We ran PBEsol on HSE06 geometries on Te on Si's site next to a vacancy of Si in diamond cubic Si (Fd-3m) (charge +1, spin 1/2, about Cs symmetry) and found that its total spin population on the Si atoms is 0.99 electrons and its total spin population on the Te atoms is 0.01 electrons.